First-principles data

MACE-MPA-0 (machine-learned potential) run on monoclinic Ag2HgGeS2Se2 (C2, no. 5) finished: E_form = -0.22 eV atom⁻¹